DFT results

When a surface Cu atom (bonded to 8 Cu, and to Mg of the adsorbate; level with the adsorbate-free surface's top heavy atom; one of 4 alike) beside reacted MgCp2 (split into C5H5Mg (on Cu) and C5H5 (on Cu)) on pristine Cu(100) (coverage = 0.99/nm2) is calculated with r2SCAN ΔSCF on r2SCAN+rVV10 geometries (remark: its lab check passed, but had no case like this; other products may be lower), the Cu 2p3/2 binding energy (referenced to the Fermi level, calibrated to one measured line) is 932.67 eV, the ΔBE(Cu 2p3/2) vs. the substrate peak is -0.14 eV, the Cu 2p3/2 initial-state shift vs. the substrate line is -0.32 eV and the final-state relaxation term in BE(Cu 2p3/2) − BE(substrate Cu 2p3/2) is 0.18 eV.